Computed values

Crystal  Space group  Method  Remark  Mixing enthalpy with respect to Cm GaAl₂N₃ and Cm BAl₂N₃ [meV per atom]
monoclinic Al₄BGaN₆  Cm  r²SCAN  doubtful: it includes the strain energy of another functional's geometry  59.06